otherwise H-covered Si(001)-2×1, band of the Ge-H stretch of GeH bonded to Ge and two Si (one mode per cell) at the reacting site after the step SiH3CH3(g) → SiH2CH3* + H* (at the two atoms of one dimer (bare Ge and bare Ge)), 2.4 nm² cell by DFT (PBEsol) (remark: not checked against measurements; the product may have lower forms; rough, from few k-points) -> infrared intensity per cell, sum of the two in-plane polarizations 37 km/mol
α-cristobalite SiO<sub>2</sub>(101) with a single-silanol density of 4.9 nm⁻², band of the rock of CH3 bonded to N (the 3rd highest in wavenumber of 5 such; 2 modes per cell) at the reacting site after the step O-H* + SiMe2(NMe2)2 → O-SiMe(NMe2)2* + CH4, lateral cell size 1.6 nm² by DFT (PBEsol) (remark: not checked against measurements; the product may have lower forms) -> out-of-plane IR intensity per cell 1.4 km/mol